r2SCAN+rVV10 gives K replacing Sr (K(Sr)) (site 1 of 2) in tetragonal barium strontium titanium oxide (BaSr3Ti4O12) (No. 123) (1 in 6) a substitutional energy of 4.86 eV. GGA-PBEsol predicts that B replacing O (B(O)) (3-fold site) in monoclinic calcium platinum gold oxide (CaPt2AuO6) (No. 12) (1 in 18) has a substitutional energy of 1.24 eV. rMS-RPBEl predicts that I replacing Te (I(Te)) in rhombohedral HfTeH2 (No. 160) (1 in 16) (remark: doubtful: it includes the strain energy of another functional's geometry) has a substitutional energy of 1.28 eV. PET-MAD-S 1.6 (machine-learned potential) gives Si replacing As (Si(As)) (next to 1 Ca, 3 Y and 2 Zr) in monoclinic calcium yttrium zirconium arsenide (CaY2ZrAs4) (No. 10) (1 in 16) a substitutional energy of 2.23 eV. TM predicts that Ta replacing Ti (Ta(Ti)) in monoclinic ferric titanate (No. 15) (1 in 4) (remark: doubtful: it includes the strain energy of another functional's geometry) has a substitutional energy of 0.58 eV. vdW-DF3-opt2 gives Ga substituting for Au in Sc2AuAg3 (P4mm) (1 in 4) (remark: doubtful: it includes the strain energy of another functional's geometry) a substitutional energy of 0.71 eV. MS-PBEl predicts that Bi replacing Ge (Bi(Ge)) (site 4 of 9) in monoclinic SnGe9Si2 (No. 8) (1 in 27) (remark: doubtful: it includes the strain energy of another functional's geometry) has a substitutional energy of 1.41 eV. GGA-PBEsol predicts that Mn replacing Ti (Mn(Ti)) in trigonal Sc-Ti-Ir compound ScTiIr (No. 157) (1 in 9) has a substitutional energy of 0.71 eV.